First-principles data

As<sub>2</sub>Bi<sub>3</sub>La<sub>6</sub>Sb (C2/m) was studied in r²SCAN+rVV10, where its ΔH<sub>f</sub> equals -1.5 eV per atom.